crystal	space group	system	theory	remark	result
the reaction CH3OH* → CH2OH* + H* on Ru(0001) precovered with 11.8 O per nm²	-	1.02 nm² cell	harmonic transition-state theory on optB88-vdW//rev-vdW-DF2	the same calculation in rev-vdW-DF2 missed its lab check on clean surfaces' barriers; the barrier may be too high, as the path starts above the reactants' lowest state	200 °C forward rate constant, log10(k/s⁻¹) 0.0; 300 °C forward rate constant, log10(k/s⁻¹) 2.2; 400 °C forward rate constant, log10(k/s⁻¹) 3.8; log10 of the backward rate constant in site⁻¹ s⁻¹ at 300 °C and unit coverages 8.2; common logarithm of the reaction probability per surface collision from the gas phase at 300 °C, layer blocking not included -7.8
trigonal Ni2Al3	P-3m1	copper replacing aluminum, the lowest of the inequivalent sites, rich limits set by the pure elements or spontaneous vacancies, ignoring other compounds	RPBE on r2SCAN geometries	not checked against measurements	solution energy of Cu under Ni-rich conditions, relative to bulk Cu 0.22 eV; solution energy of Cu under Al-rich conditions, relative to bulk Cu 1.22 eV
diffusion of the pair of substitutional W and a vacancy on Al sites along the Σ5 (210)[001] symmetric tilt grain boundary in L12 Al3Sc	-	-	RPBE	not checked against measurements	E_seg relative to the same defect in bulk Al3Sc (negative = bound) -1.14 eV
the reaction SiH3Cl* → SiH2Cl* + H* on Co/Si-terminated CoSi(100) precovered with 3.4 CO per nm²	-	1.17 nm² cell	rev-vdW-DF2	not checked against measurements; it may split as it lands	reaction energy for separately adsorbed reactants and products -0.12 eV